Task: estimate the r²SCAN result for one N atom replacing one O atom in a-InGaZnO4 at a reduced density of 5.53 g/cm³ (charge +1, as N bonded to an O, with O bonded to Ga at 1.85 Å, Zn at 2.22 Å, and N bonded to Ga at 1.88 Å, Zn at 1.89 Å, In at 2.13 Å) (remark: a learned potential made the glass).
Answer: d_O-N 1.505 angstrom, highest local vibrational mode frequency of the defect (harmonic, frozen host) 862 cm^-1, net atomic charge of that O from Bader analysis -0.89 e and net atomic charge of that N from Bader analysis -0.91 e